First-principles data

ordered TiSi$_{0.5}$Ge$_{0.5}$ (Cmmm) was studied in DFT-PBE, where its mean density of states in a window of roughly ±0.4 eV centred on E$_{F}$ equals 0.653 states/eV per atom.

A F dopant on an O site (F$_\text{O}$) (4-fold site) in InCu$_{7}$O$_{4}$ (P2/m) (1-in-8 replacement) was studied in DFT-PBEsol, where its substitution energy equals -0.2 eV.

ordered Al$_{0.75}$Ga$_{0.25}$Sb$_{0.25}$As$_{0.75}$ (R3m) was studied in revPBE, where its formation energy from the elements equals -0.4 eV/atom.

Within DFT-PBEsol, a (010) film of PbTe (about 8 Å thick, with S for the outermost Te) is found to have an IP of 4.8 eV.

Ta$_{2}$Nb$_{3}$CN$_{4}$ (Cm) was studied in DFT-PBEsol, where its a equals 7.655 Å, its cell length b equals 2.950 Å and its unit-cell parameter c equals 9.980 Å.

Within rVV10, a P dopant on an O site (P$_\text{O}$) (site 4 of 12) in ordered W$_{0.25}$Mo$_{0.75}$O$_{3}$ (Pm) (2.08% P-doped) is found to have a total spin moment m$_{s}$ of the cell of 1 μ_B and a maximum local spin moment of 0.264 μ_B.

Within AM05, the neutral O self-interstitial (O$_\text{i}$) in SiO$_{2}$ (P$\bar{1}$) (oxygen-rich, 36 atoms/cell) (remark: doubtful: it includes the strain energy of another functional's geometry) is found to have an E$_{form}$ of 1.9 eV.

The (11-20) surface of In5P4As (R3m) (6.4 Å film) was studied in MACE-MPA-0 (machine-learned potential), where its E$_{surf}$ equals 0.5 J/m2.

A neutral Mg vacancy (V$_\text{Mg}$) (site 1 of 3) in Mg$_{3}$Zn$_{4}$O$_{7}$ (R3m) (supercell of 42 atoms) was studied in vdW-DF-cx, where its total spin moment m$_{s}$ of the cell equals 1.93 μ_B and its maximum local spin moment equals 0.391 μ_B.

The (010) facet of ordered In$_{0.4}$Ga$_{0.2}$Al$_{0.4}$As (Cm) (thickness t = 8.4 Å) was studied in DFT-PBEsol, where its computed E$_{g}$^dir equals 1.196 eV.

Within DFT-PBE, the (110) surface of bcc Fe (Im-3m) (12.0 Å film) is found to have a vacuum work function of 4.7 eV. Experimentally, it has a work function of 5.05 eV (bcc, single crystal, (110) face).

Within PBE+D3(BJ), Al4As3P (P-43m) is found to have a hole conductivity effective mass (directional harmonic mean) of 0.266 m_0, a G$_{Hill}$ of 43.20 GPa, a VRH-averaged elastic modulus E of 108.9 GPa, a max. Γ phonon freq. (computed cell) of 404.9 1/cm, a ΔE$_{mix}$ vs. F$\bar{4}$3m AlP and F$\bar{4}$3m AlAs of 6.064 meV atom⁻¹ and a Poisson's ratio (Hill) of 0.261.

Within EAM (force field), Ta$_{3}$Mo (Fm$\bar{3}$m) is found to have an incompressibility of 204 GPa.

The (110) facet of L10 NiFe (thickness t = 5.2 Å) was studied in DFT-PBE, where its vacuum work function equals 4.4 eV.

A Bi dopant on a Ti site (Bi$_\text{Ti}$) in TiTaCN (R3m) (1-in-13 replacement) was studied in optB86b-vdW (remark: doubtful: it includes the strain energy of another functional's geometry), where its substitution energy equals 8.5 eV.

A (001)-oriented film of Co$_{3}$Pd$_{2}$ (parent-cubic {210} orientation, thickness of about 8 Å, with replacement of the outermost palladium by nickel) was studied in LDA (VWN), where its net spin moment equals 1.3 μB per atom.

The (11$\bar{2}$0) facet of lonsdaleite Si (7.7 Å layer with hydrogen surface passivation) was studied in DFT-PBE, where its IP equals 4.9 eV.

Within DFT-PBEsol, a Zn dopant on a Mg site (Zn$_\text{Mg}$) in MgAl$_{4}$ (P$\bar{1}$) (1-in-7 replacement) is found to have a mean density of states in a window of roughly ±0.4 eV centred on E$_{F}$ of 0.389 states/eV per atom.

Within rVV10, Ge3Bi2Te6 (Cm) is found to have an a of 7.521 Å, a cell length b of 4.351 Å and a unit-cell parameter c of 21.93 Å.

Within DFT-PBEsol, TiNb$_{2}$TaAl$_{8}$ (Cm) is found to have an average distance d$_{avg}$ from Ti to the 12 nearest atoms of 2.826 Å and an average distance d$_{avg}$ from Nb to the 12 nearest atoms of 2.838 Å.

A 2D form of BiInSb$_{2}$Te$_{6}$ (Cm) (layer count 1) was studied in PBE+D3(BJ), where its cleavage energy equals 0.5 J/m2.

Within DFT-PBEsol, a neutral O vacancy (site 4 of 4) in Mg5ZnO6 (Cmmm) (24-atom cell, from the pure elements) is found to have an E$_{form}$ of 5.7 eV.

Within rSCAN, the (0001) facet of β-MoSi$_{2}$ (P6$_{2}$22) (thickness t = 11.0 Å) is found to have a vacuum work function of 4.2 eV. Measurements on MoSi2 (I4/mmm) find a work function of 4.73 eV.

A sheet of AsP (C2) (3 layers) was studied in PBE+D3(BJ), where its mean nearest-neighbour (NN) spacing equals 2.308 Å, its thickness t measured between outermost atomic centres equals 12.94 Å and its average interlayer spacing equals 5.234 Å.